Calculated properties

compound	space group	method	remark	total magnetic moment per atom [μ_B/atom]
rhombohedral Zn8Ga	R-3m, No. 166	r²SCAN	-	0.00
Ca2MgPd2	Immm	r²SCAN	-	0.00
Tl2HgSnS4	I-42m	r2SCAN+rVV10	-	0.00
trigonal Tl4Al3Ge3O12Cl	P3, No. 143	r²SCAN	-	0.00
SrAuSi	P-6m2	BEEF-vdW	-	0.00
SrSeO3	P21/m	r2SCAN+rVV10	-	0.00
rhombohedral Lu3YB4	R-3m, No. 166	r²SCAN	the magnetic order is undecided	0.03
tetragonal KRh2P2	I4/mmm, No. 139	r²SCAN	-	0.00